Computed values

formula & symmetry & functional & shear modulus (Hill average) [GPa] & Young's modulus (Hill average) [GPa] & Poisson's ratio (Hill average) & longitudinal speed of sound in a polycrystal [km/s] & transverse speed of sound in a polycrystal [km/s] & elastic Debye temperature [K] \\
\hline
NbCr3C4 & C2/m & PET-OMat-S (machine-learned potential) & 120.7 & 303.3 & 0.257 & 7.500 & 4.290 & 672.4 \\